{"compound": "SrTa₂O₆(100)/perovskite CaSnO₃(001) heterojunction", "method": "r2SCAN+rVV10 with HSE06 band edges", "valence-band offset (SrTa₂O₆ minus CaSnO₃) [eV]": -0.191, "conduction-band offset (SrTa₂O₆ minus CaSnO₃) [eV]": 0.404}
{"compound": "SrF₂(111)/KPrS₂(0001) heterojunction", "method": "r2SCAN+rVV10 with HSE06 band edges", "remark": "4f levels left out", "valence-band offset (SrF₂ minus KPrS₂) [eV]": -4.98, "conduction-band offset (SrF₂ minus KPrS₂) [eV]": 1.02}
{"compound": "Li₂O(111)/Ba₅Nb₄O₁₅(0001) heterojunction", "method": "r2SCAN+rVV10 with HSE06 band edges", "valence-band offset (Li₂O minus Ba₅Nb₄O₁₅) [eV]": 1.78, "conduction-band offset (Li₂O minus Ba₅Nb₄O₁₅) [eV]": 4.35}
{"compound": "BaMg₂Sb₂(101̄1)/Ba₃V₂O₈(011̄2) heterojunction", "method": "r2SCAN+rVV10 with HSE06 band edges", "valence-band offset (BaMg₂Sb₂ minus Ba₃V₂O₈) [eV]": 3.80, "conduction-band offset (BaMg₂Sb₂ minus Ba₃V₂O₈) [eV]": -0.374}